First-principles data

According to HSE06, Mn2 V1 (I4/mmm) has a calculated bandgap energy of 0.00 eV.
According to r2SCAN+D3(BJ), Se6 Sn2 Ti1 (P-31m) (fixed TiSn₂S₆ cell) has a wavenumber of the lowest-lying optical phonon at the Brillouin zone centre (negative if imaginary) of -59.59 cm-1.